Calculated properties

SrCaO2 in I41/amd, La on Sr's site, in the growth that favours it most
functional: r2SCAN with HSE06 band edges
remark: further charges may be stable
formation energy in the +2 charge state with the Fermi level at the valence band maximum: -3.76 eV
formation energy in the +1 charge state with the Fermi level at the valence band maximum: -4.07 eV
formation energy in the 0 charge state with the Fermi level at the valence band maximum: 0.93 eV